Calculated properties

Task: estimate the ωB97M-V without VV10//ωB97X-D3(BJ) result for gaseous Sn(OEt) (name: ethoxotin).
Answer: dipole moment 1.16 D

Q: What does PBEsol ΔSCF on r²SCAN+rVV10 geometries give for a Cl atom (bonded to Hf; one of 3 alike) of intact adsorbed HfCl4 on fluorinated monoclinic HfO2(-111), with 18.3 F per nm² (coverage 0.76 per nm²) (remark: its lab check passed, but had no case like this; the surface is metastable, as it has a lower form; partly dissociated, with a bond stretched by over 18%; a bond of the surface opens)?
A: The core-level Cl 2p3/2 binding energy (from the vacuum level of the adsorbate-free surface, calibrated to one measured line) is 204.81 eV.